Within DFT (PBEsol), Pd_5 cluster on monolayer MoTe2 (lowest form found, unreacted with the surface) (remark: the same calculation in r2SCAN+rVV10 missed its lab check; rests on an intact structure that is metastable against reacting with the surface) is found to have an energy to detach one atom as an isolated adatom of 0.30 eV and an energy to split into adsorbed clusters of 3 and 2 atoms of 0.74 eV.
a 5-atom Mn cluster on TiN(111), with a full layer of F in the places of the next N (lowest form found, unreacted with the surface) was studied in r2SCAN+rVV10 (remark: this method missed its lab check; a larger cell may hold a lower, longer shape; rests on an intact structure that is metastable against reacting with the surface; the program warned about an electronic state; an idealized termination), where its energy to detach one atom as an isolated adatom equals 1.84 eV.
Within r2SCAN+rVV10, a 4-atom Fe cluster on bare RuO2(110) (lowest form found, unreacted with the surface) (remark: this method missed its lab check; rests on an intact structure that is metastable against reacting with the surface; the slab's magnetism may be an artefact) is found to have an energy to detach one atom as an isolated adatom of 0.29 eV.